{"compound": "monoclinic HfO2", "system": "boron atom occupying a hafnium lattice site (BHf), B shifted off its lattice site (interstitial-like, adjacent vacancy), net defect charge +3, no phonon scattering by carriers, direction-averaged", "method": "r2SCAN + T-matrix and Boltzmann transport", "remark": "this method missed its lab check on dopants that give free carriers; the defect's scattering is probably a little low; the host's anharmonic force constants fit less well than usual", "defect density threshold for 10% suppression of κ_ph at T = 300 K [cm^-3]": 2.1e+19, "defect density threshold for 50% suppression of κ_ph at T = 300 K [cm^-3]": 2.9e+20}
{"compound": "Si_ad on free-standing ML phosphorene", "method": "rev-vdW-DF2", "thermodynamically stable charge state with the Fermi level at mid-gap [e]": 0.00}
{"compound": "diamond cubic Si", "system": "zinc-chromium pair (Zn_Si–Cr_i), total spin moment of 4 μB in the 0 charge state and 5 μB in the -1 charge state", "method": "r2SCAN", "remark": "such barriers missed their lab check, and real ones can be far lower", "classical barrier to electron trapping by the defect in charge state 0, from configuration-coordinate curves [eV]": 0.01, "Marcus barrier for electron capture in charge state 0 [eV]": 0.01, "Marcus activation energy for hole capture by the defect in charge state -1 [eV]": 1.31}
{"compound": "4H-SiC", "system": "magnesium-scandium pair (MgSi–ScSi), 4H polytype, charge +1, spin 2, on the hexagonal site of Si and the quasi-cubic site of Si, about Cs symmetry, nucleus: Sc with 5 C at 2.09 to 2.87 Å, part of the defect, 2.16 Å from the atom with the most spin", "method": "PBEsol on HSE06 geometries", "remark": "the ground state is unsure; not a gapped ground state in this method", "Voronoi spin population of the atom [electrons]": 0.136}
{"compound": "non-crystalline In–Ga–Zn oxide with [In]:[Ga]:[Zn] = 1:4:1", "system": "O atom (neighbours Ga at 1.80 Å (which has 4 O), Ga at 1.81 Å (4 O), Ga at 2.00 Å (4 O); 2.34 Å from the defect) at interstitial H (charge -1; as H on metal; nearest metals Ga at 1.6 Å, Zn at 1.8 Å, Ga at 2.8 Å, Ga at 2.9 Å and Ga at 3.0 Å)", "method": "LAK ΔSCF on r2SCAN geometries", "remark": "not checked against measurements; a learned potential made the glass; usually not the lowest form at this charge; without the cell's charged background, about 0.2 eV higher per unit of positive charge", "O 1s core-level shift (CLS) from the mean O binding energy in the pristine film [eV]": -0.15}
{"compound": "aqueous [Zr(C6H8N3O2)(OH)3]", "system": "distorted octahedral, singlet, ligand bound by 1 amine N, 1 carboxyl O and 1 ring N, protonated at ring N; ligand, in any protonation state: L-histidinate", "method": "ωB97M-V/SMD//B3LYP-D4 with no outer waters", "WBI(Zr–O_carboxyl)": 0.43, "Zr–N(amino) WBI": 0.33, "Wiberg index of the bond between zirconium and the ligand's endocyclic nitrogen": 0.32, "WBI_min(Zr–OH)": 0.84, "max Wiberg BO for Zr–hydroxo bonds": 0.87}
{"compound": "rutile SnO2", "space_group": "P4_2/mnm, No. 136", "system": "mercury atom occupying a tin lattice site (HgSn), total spin moment of 2 μB in the 0 charge state and 1 μB in the -1 charge state", "method": "HSE06", "generalised configuration coordinate offset ΔQ between the 0 and -1 charge states [amu^½ Å]": 1.55, "ΔR_max between charge states 0 and -1 [Å]": 0.15}
{"compound": "a-Si4O5N2", "system": "reaction Si-N + H2 → Si-H + H-N of one molecule with one Si-N bond, 3-bond average, typical sites", "method": "r2SCAN on r2SCAN+rVV10 geometries", "remark": "the same calculation in r2SCAN+rVV10 missed its lab check on reaction energies; a learned potential made the glass; at some sites the attacked bond doesn't fully break", "product-state energy with the free molecule plus empty glass as the zero of energy (negative = more stable) [eV]": 1.52}